Compound, Symmetry, Functional, Bulk elastic modulus [GPa]
In2 Mn1, P4/mmm, DFT-PBEsol, 78
Ag2 Ca3 Cu1, Cmmm, PET-MAD-S 1.6 (machine-learned potential), 44
Pt1 Rh1 Si1, F-43m, MACE-MPA-0 (machine-learned potential), 204
As1 Hf1 P1 Zr1, P-6m2, MACE-MPA-0 (machine-learned potential), 134
Al5 Ti2 W1, Pmm2, hybrid DFT (HSE06), 134
S4 Te1 Zn5, I-4m2, SevenNet-0 (machine-learned potential), 64
Al2 Fe3 Sn1, P4/mmm, PET-OMat-S (machine-learned potential), 156
L12 Ni3Pd, -, hybrid DFT (HSE06), 131
As1 Ba1 Li1, P63/mmc, PET-OMat-S (machine-learned potential), 36
As2 Rb4 Zn1, R-3m, PET-MAD-S 1.6 (machine-learned potential), 15
I3 K2 Na1, I4/mmm, DFT-PBEsol, 13
Cd4 S1 Se2 Te1, I-4, DFT (r2SCAN), 50
V3HfCN3, I4mm, DFT-PBEsol, 304
LaAlSe2, Pmn21, hybrid DFT (HSE06), 55
Cu2 Se4 Zn1 Zr1, I-4, DFT-PBEsol, 70
Hf1 O1 Zr3, Pm-3m, DFT (LDA), 149